Simulation summary

[r²SCAN] LuSn2 [Cmcm], Sn-119 Mossbauer data: ⟨δ⟩ relative to CaSnO3 or SnO2 = 2.15 mm/s
[r²SCAN] BaNiSn2 [Cmmm], Sn-119 Mossbauer data: ⟨δ⟩ relative to CaSnO3 or SnO2 = 1.99 mm/s